DFT results

rhombohedral Ga3Ni4Ge in R3, no. 146 was studied in r2SCAN+SOC, where its N(E) within ~0.4 eV of E_F equals 0.276 states/eV per atom.